Computed values

Rb2PdO2 (Immm) / r2SCAN with spin–orbit coupling / valence spin splitting: 0.00 meV / valence spin splitting coefficient α: 0.00 eV Å / conduction spin splitting: 0.00 meV / conduction spin splitting coefficient α: 0.00 eV Å
C17H14Cl2O3 (P-1) / r2SCAN with spin–orbit coupling / valence spin splitting: 0.00 meV / valence spin splitting coefficient α: 0.00 eV Å / conduction spin splitting: 0.00 meV / conduction spin splitting coefficient α: 0.00 eV Å
TlVCl6 (R-3) / r2SCAN with spin–orbit coupling / valence spin splitting: 0.00 meV / valence spin splitting coefficient α: 0.00 eV Å / conduction spin splitting: 0.00 meV / conduction spin splitting coefficient α: 0.00 eV Å
MgZn4(Se2O4)(Se2O5)2(SeO3)2 (P1) / r2SCAN with spin–orbit coupling / valence spin splitting: 8 meV / conduction spin splitting: 6 meV / conduction spin splitting coefficient α: 0.05 eV Å
C3H4N4 (P2_1/c) / r2SCAN with spin–orbit coupling / valence spin splitting: 0.00 meV / valence spin splitting coefficient α: 0.00 eV Å / conduction spin splitting: 0.00 meV / conduction spin splitting coefficient α: 0.00 eV Å
LaAgPF (P4/nmm) / r2SCAN with spin–orbit coupling / valence spin splitting: 0.00 meV / valence spin splitting coefficient α: 0.00 eV Å / conduction spin splitting: 0.00 meV / conduction spin splitting coefficient α: 0.00 eV Å
K2PtAs2Se6 (P-3) / r2SCAN with spin–orbit coupling / valence spin splitting: 0.00 meV / valence spin splitting coefficient α: 0.00 eV Å / conduction spin splitting: 0.00 meV / conduction spin splitting coefficient α: 0.00 eV Å
Sr6Bi2O11 (P1) / r2SCAN with spin–orbit coupling / valence spin splitting: 0.00 meV / conduction spin splitting: 0.00 meV
strontium calcium bismuth iodide SrCaBiI (R-3m) / r2SCAN with spin–orbit coupling / valence spin splitting: 0.00 meV / valence spin splitting coefficient α: 0.00 eV Å / conduction spin splitting: 0.00 meV / conduction spin splitting coefficient α: 0.00 eV Å
CdGaBrCl4 (C2/m) / r2SCAN with spin–orbit coupling / valence spin splitting: 0.00 meV / valence spin splitting coefficient α: 0.00 eV Å / conduction spin splitting: 0.00 meV / conduction spin splitting coefficient α: 0.00 eV Å
thallium indium iodide TlInI2 (Amm2) / r2SCAN with spin–orbit coupling / valence spin splitting: 180 meV / conduction spin splitting: 300 meV
niobium cobalt arsenide Nb4Co5As5 (I-4) / r2SCAN with spin–orbit coupling / valence spin splitting: 0.00 meV / conduction spin splitting: 0.00 meV
In2GeF6 (P-3m1) / r2SCAN with spin–orbit coupling / valence spin splitting: 0.00 meV / valence spin splitting coefficient α: 0.00 eV Å / conduction spin splitting: 0.00 meV / conduction spin splitting coefficient α: 0.00 eV Å
rubidium lanthanum beryllium selenide RbLaBeSe3 (Cmcm) / r2SCAN with spin–orbit coupling / valence spin splitting: 0.00 meV / valence spin splitting coefficient α: 0.00 eV Å / conduction spin splitting: 0.00 meV / conduction spin splitting coefficient α: 0.00 eV Å
sodium lithium arsenide Na2LiAs (P6_3/mmc) / r2SCAN with spin–orbit coupling / valence spin splitting: 0.00 meV / valence spin splitting coefficient α: 0.00 eV Å / conduction spin splitting: 0.00 meV / conduction spin splitting coefficient α: 0.00 eV Å
Li5SbS4 (Immm) / r2SCAN with spin–orbit coupling / valence spin splitting: 0.00 meV / valence spin splitting coefficient α: 0.00 eV Å / conduction spin splitting: 0.00 meV / conduction spin splitting coefficient α: 0.00 eV Å
BAsO3 (P-1) / r2SCAN with spin–orbit coupling / valence spin splitting: 0.00 meV / valence spin splitting coefficient α: 0.00 eV Å / conduction spin splitting: 0.00 meV / conduction spin splitting coefficient α: 0.00 eV Å
C15H18N2O4 (P-1) / r2SCAN with spin–orbit coupling / valence spin splitting: 0.00 meV / valence spin splitting coefficient α: 0.00 eV Å / conduction spin splitting: 0.00 meV / conduction spin splitting coefficient α: 0.00 eV Å
bismuth aluminum selenide BiAlSe3 (Ama2) / r2SCAN with spin–orbit coupling / valence spin splitting: 77 meV / conduction spin splitting: 63 meV / conduction spin splitting coefficient α: 0.73 eV Å
MoTeSe (P6_3mc) / r2SCAN with spin–orbit coupling / valence spin splitting: 0.00 meV / valence spin splitting coefficient α: 0.05 eV Å / conduction spin splitting: 12 meV
Ba2Bi2O5 (P21/c) / r2SCAN with spin–orbit coupling / valence spin splitting: 0.00 meV / valence spin splitting coefficient α: 0.00 eV Å / conduction spin splitting: 0.00 meV / conduction spin splitting coefficient α: 0.00 eV Å
C4H16As2N2O8 (P2_1/c) / r2SCAN with spin–orbit coupling / valence spin splitting: 0.00 meV / valence spin splitting coefficient α: 0.00 eV Å / conduction spin splitting: 0.00 meV / conduction spin splitting coefficient α: 0.00 eV Å
potassium lead rhodium oxide K2PbRh2O6 (C2/m) / r2SCAN with spin–orbit coupling / valence spin splitting: 0.00 meV / valence spin splitting coefficient α: 0.00 eV Å / conduction spin splitting: 0.00 meV / conduction spin splitting coefficient α: 0.00 eV Å
strontium calcium titanium oxide Sr7CaTi8O24 (Pm-3m) / r2SCAN with spin–orbit coupling / valence spin splitting: 0.00 meV / valence spin splitting coefficient α: 0.00 eV Å / conduction spin splitting: 0.00 meV / conduction spin splitting coefficient α: 0.00 eV Å